Simulation summary

We ran B1WC on zinc-blende GaAs (F-43m) and found that its computed band-gap energy is 1.37 eV. Experiment gives it a band gap of 1.43 eV (sphalerite, at Γ).
We ran r2SCAN+rVV10 on ScSO (No. 64) and found that its harmonic mean of the directional hole effective masses is 0.468 m_e.
When In3GaPSb3 (No. 160) (at 1.5 GPa) is calculated with OFR2, the computed band-gap energy is 0.00 eV.
When Y3Ru2Pt (No. 123) is calculated with r2SCAN, the phonon-limited in-plane resistivity ρab at 300 K is 8.671 micro-ohm cm, the phonon-limited resistivity along the c axis at 300 K is 5.183 micro-ohm cm, the dimensionless electron–phonon coupling λel-ph is 0.138 and the electron mean free path λ (300 K) is 23.78 nm.